Calculated properties

PET-OMAD-S (machine-learned potential) predicts that RhCuAl2 (P4/mmm) (+2% biaxial strain in the (001) plane, other dimensions held) has a lowest optical-branch frequency at the BZ center (negative for an imaginary mode) of 121.5 1/cm. LDA gives InGaPSb (P3m1) (+2.4% biaxial strain in the (0001) plane, other dimensions held) a lowest optical-branch frequency at the BZ center (negative for an imaginary mode) of 45.41 1/cm. PET-OMat-S (machine-learned potential) predicts that Mn3Fe3Sn2 (P-6m2) has a lowest optical-branch frequency at the BZ center (negative for an imaginary mode) of 106.0 1/cm. GGA-PBE predicts that HfGeO4 (hafnium germanate) (Cmmm) (on the lattice of HfSiO4) has a lowest optical-branch frequency at the BZ center (negative for an imaginary mode) of 16.60 1/cm, a relative permittivity ε_r (electronic contribution, averaged over directions) of 4.471 and a n_avg (long-wavelength limit, mean over directions) of 2.114.